Simulation summary

MACE-MPA-0 (machine-learned potential) run on MnFe5GeGa in Amm2 finished: average volume per atom = 12 Å³/atom
DFT-HSE06 run on CuAuAl2Se4 (copper gold aluminum selenide) in I-4, P = 1 GPa finished: average volume per atom = 23 Å³/atom
PBEsol+D3 run on ordered Rb2Al2.5In0.5 in Imm2 finished: average DOS within approximately ±0.2 eV of the Fermi level = 0.094 states/eV per atom
GLLB-SC run on BeZn2Se2Te in P3m1, (10-10)-plane biaxial strain: +2.25%, cell clamped out of plane finished: hole effective mass (harmonic mean over directions) = 0.323 m_e
PET-OMat-S (machine-learned potential) run on Ti-Fe-Co compound Ti4FeCo3 in P4/mmm finished: average volume per atom = 13 Å³/atom
DFT (LDA) run on Mn3IrRhSe8 (manganese iridium rhodium selenide) in Cm, P = 1 GPa (remark: not the ground state) finished: magnetization M = 0.8 μB/atom
PET-OMat-S (machine-learned potential) run on Nb-Co-Cu compound NbCoCu4 in F-43m, constrained to the NbIrCu4 lattice finished: speed of sound (longitudinal, polycrystalline) = 5.021 km s⁻¹, isotropic aggregate VS = 2.513 km s⁻¹, Debye temperature from elastic wave velocities = 357.3 K
DFT-r2SCAN run on WRuCoAl in Pmmm finished: average volume per atom = 14 Å³/atom
DFT (LDA) run on ordered Ga0.375Al0.625N in P1, 50% unlike-species pairs, P1 ordering finished: theoretical band gap = 3.3 eV
MS0 run on NiAs-type BaO finished: optical absorption threshold at 10 per micron = 4.214 eV, optical reflectance for 589 nm light = 13.10 %, refractive index at 589 nm = 2.134, 589 nm extinction coefficient = 0.000, refractive index at 193 nm = 2.318, 193 nm extinction coefficient = 0.930; vs expt.: BaO (Fm-3m): refractive index 1.98 (at 589.3 nm, 293 K)
vdW-DF3-opt1 run on Ta-Nb-W-Co compound Ta2NbWCo8 in P-4m2 finished: average DOS within approximately ±0.4 eV of the Fermi level = 1.505 states/eV per atom
rigid-ion Morse (force field) run on MgAl2ZrO6 in P-3m1 finished: B0 = 192 GPa